{"formula": "Eu3Co2H12", "sg": "P-3m1, #164", "xc": "HSE", "calculated smallest direct gap [eV]": 1.39}
{"formula": "C6H6CuN2O4", "sg": "C2/c", "xc": "r2SCAN+rVV10", "calculated smallest direct gap [eV]": 1.67}
{"formula": "Cs3PrSm2Se6", "sg": "C2/m, #12", "xc": "HSE", "remark": "4f levels left out", "calculated smallest direct gap [eV]": 2.95}
{"formula": "Na6MgF8", "sg": "Fm-3m, #225", "xc": "HSE", "calculated smallest direct gap [eV]": 8.74, "calculated Eg^SOC [eV]": 8.72}